{"formula": "(101) surface of α-cristobalite SiO2 with a single-silanol density of 4.9 nm⁻²", "case": "Cl atom (in Cl2MoO; bonded to Mo) of the adsorbed product of the step O-MoOCl3* + H → O-MoOCl2* + HCl (earlier: MoOCl4 binds at O-H and loses Cl as HCl), adsorbate coverage of 0.61 per nm²", "xc": "r2SCAN ΔSCF on r2SCAN+rVV10 geometries", "remark": "not checked against measurements; the product may have lower forms", "Cl 2p3/2 XPS chemical shift referenced to the Cl atom bonded to Mo in the free MoOCl4 molecule [eV]": -1.41, "ΔBE_initial(Cl 2p3/2) vs. Cl bonded to Mo in MoOCl4(g) [eV]": -1.14, "final-state component ΔE_final of the Cl 2p3/2 shift from Cl bonded to Mo in MoOCl4 gas [eV]": -0.27}
{"formula": "Ru(0001) with a quarter monolayer of atomic oxygen adsorbed at hcp hollows in a (2×2) arrangement", "case": "Cl atom (in a molecule with no bond to the surface; bonded to 2 F) of intact adsorbed ClF3, adsorbate coverage of 0.99 per nm²", "xc": "r2SCAN ΔSCF on r2SCAN+rVV10 geometries", "remark": "not checked against measurements; partly dissociated, with a bond stretched by over 18%; at best metastable, as a reacted form is lower; a charge-transfer final state, so the main line may lie higher", "XPS chemical shift of Cl 2p3/2 vs. Cl bonded to 3 F in ClF3(g) (adsorbate-free surface work function added) [eV]": -6.68, "screening contribution ΔE_scr to the Cl 2p3/2 XPS shift from Cl with 3 F nearest neighbours in ClF3 vapour, after adding the surface's pre-adsorption work function [eV]": -5.74}
{"formula": "clean (0001) surface of cobalt", "case": "Cl atom (bonded to Mo) of intact adsorbed MoO2Cl2, adsorbate coverage of 1.19 per nm²", "xc": "PBEsol ΔSCF on r2SCAN+rVV10 geometries", "remark": "not checked against measurements; partly dissociated, with a bond stretched by over 18%; at best metastable, as a reacted form is lower", "ΔBE(Cl 2p3/2) vs. Cl bonded to Mo in MoO2Cl2(g) (adsorbate-free surface work function Φ added) [eV]": -3.36}
{"formula": "0.25 ML O(fcc)/Ir(111)-(2×2)", "case": "Cl atom (bonded to Si, and to Ir of the surface) of intact adsorbed Si2Cl6, adsorbate coverage of 0.98 per nm²", "xc": "r2SCAN ΔSCF on r2SCAN+rVV10 geometries", "remark": "not checked against measurements; at best metastable, as a reacted form is lower", "ΔBE(Cl 2p3/2) vs. Cl bonded to Si in Si2Cl6(g) (adsorbate-free surface work function Φ added) [eV]": -1.15, "Cl 2p3/2 binding-energy shift excluding final-state relaxation, relative to Cl bound to Si in gaseous Si2Cl6 and aligned to the vacuum level by adding the adsorbate-free work function [eV]": 1.07, "final-state contribution to the Cl 2p3/2 core-level shift relative to Cl bonded to Si in gas-phase Si2Cl6, with the work function of the adsorbate-free surface added [eV]": -2.22}
{"formula": "bare RuAl(110)", "case": "Cl atom (bonded to Al and 2 Ru of the surface; one of 2 alike) of reacted SOCl2 (split into OS (on Al and Ru) and 2 × Cl (on Al and Ru)), coverage 1.00 per nm²", "xc": "RPBE ΔSCF on r2SCAN+rVV10 geometries", "remark": "not checked against measurements; other products may be lower", "ΔBE(Cl 2p3/2) vs. Cl bonded to S in SOCl2(g) (adsorbate-free surface work function Φ added) [eV]": -2.86}
{"formula": "pristine NiSi(010) in the Pnma setting with b as the smallest lattice parameter", "case": "Cl atom (bonded to Si, and to Ni of the surface; one of 2 alike) of intact adsorbed SiH2Cl2, adsorbate coverage of 0.89 per nm²", "xc": "PBEsol ΔSCF on r2SCAN+rVV10 geometries", "remark": "not checked against measurements; the thin slab distorts; the surface is metastable, as it has a lower form; at best metastable, as a reacted form is lower", "ΔBE(Cl 2p3/2) vs. Cl bonded to Si in SiH2Cl2(g) (adsorbate-free surface work function Φ added) [eV]": -3.11}
{"formula": "clean (110) surface of molybdenum", "case": "Cl atom (bonded to 3 Mo of the surface; one of 4 alike) of reacted SnCl4 (split into Sn (on Mo) and 4 × Cl (on Mo)), adsorbate coverage of 0.89 per nm²", "xc": "r2SCAN ΔSCF on r2SCAN+rVV10 geometries", "remark": "not checked against measurements; other products may be lower", "ΔBE(Cl 2p3/2) vs. Cl bonded to Sn in SnCl4(g) (adsorbate-free surface work function Φ added) [eV]": -2.31, "Cl 2p3/2 binding-energy shift excluding final-state relaxation, relative to Cl bound to Sn in gaseous SnCl4 and aligned to the vacuum level by adding the adsorbate-free work function [eV]": 0.55, "final-state contribution to the Cl 2p3/2 core-level shift relative to Cl bonded to Sn in gas-phase SnCl4, with the work function of the adsorbate-free surface added [eV]": -2.86}
{"formula": "clean (111) surface of aluminum", "case": "Cl atom (bonded to B, and to Al of the surface; one of 2 alike) of intact adsorbed BCl3, adsorbate coverage of 0.91 per nm²", "xc": "PBEsol ΔSCF on r2SCAN+rVV10 geometries", "remark": "not checked against measurements", "ΔBE(Cl 2p3/2) vs. Cl bonded to B in BCl3(g) (adsorbate-free surface work function Φ added) [eV]": -3.28}